ωB97X-D3(BJ) gives the gas-phase ligand exchange MoF6 + In(CH3)3 → Mo(CH3)F5 + In(CH3)2F a distance between the newly bonded Mo and C atoms in the first product of 2.11 Å, a first-product Mayer bond order for the newly created Mo–C bond of 1.10, a Hirshfeld charge of Mo in the first product of 1.07 e, a r(In–F) for the bond formed in the second product of 1.98 Å, an In-F Mayer BO (bond formed, product 2) of 0.78 and a q_Hirshfeld(In) in product 2 of 0.68 e.

ωB97X-D3(BJ) gives the transition state of the gas-phase silylation MoH2(EtCp)2 + SiH4 → MoH2(EtCp)(SiH3) + EtCpH (triplet path; EtCpH: 1-ethylcyclopentadiene) a breaking Mo–C bond length of 2.26 Å, a Mayer bond order (MBO) of the Mo–C bond being broken of 1.15, a breaking H–Si bond length of 2.02 Å, a Mayer bond order (MBO) of the H–Si bond being broken of 0.21, a Mo-Si distance (forming bond) of 2.48 Å and a MBO(Mo···Si) for the bond being formed of 0.80.

ωB97X-D3(BJ) gives the gas-phase silylation Mo(CH2CHCH2)Cp(CO)2 + SiHCl3 → Mo(SiCl3)Cp(CO)2 + CH3CHCH2 a distance between the Mo and C atoms of the reacting bond in the first reactant of 2.20 Å, a Mayer bond order of the first reactant's reacting molybdenum–carbon bond of 1.98, a Hirshfeld charge of Mo in the first reactant of 0.38 e, a r(H-Si) for the reacting bond of reactant 2 of 1.47 Å and a MBO of the reacting H–Si bond in reactant 2 of 0.94.